{"compound": "MgZnO2 (Pmc2₁) containing 6.6×10²⁰ cm⁻³ W dopants on Mg sites (W occupancy of 3.12% of the Mg sites)", "system": "ordered alloy, periodic neutral dopants, undoped r2SCAN lattice parameters, site sym. m, w/o SOC", "method": "LAK on r²SCAN geometries", "remark": "not checked against measurements; another form is close in energy, and other methods may prefer it", "dopant-induced shift ΔE of the lowest-lying sublevel of the majority-spin valence-band edge [eV]": -0.083, "spectral weight carried by the lowest level split from the top of the valence band, for majority spin [%]": 31, "doping-induced valence-band-edge shift ΔEv for the second-lowest split component (majority spin) [eV]": 0.035, "majority-spin spectral weight of the second-lowest level of the split valence band edge [%]": 56}
{"compound": "the reaction Al(CH3CH(CH2)CH3)3I* → Al(CH3CH(CH2)CH3)3* + I* on Al-terminated D023-ZrAl3(110)", "method": "optB88-vdW//rev-vdW-DF2", "remark": "the same calculation in rev-vdW-DF2 missed its lab check; an adsorbate has partly split; a reactant or product has no intact minimum", "activation barrier relative to the adsorbed reactant [eV]": 0.53}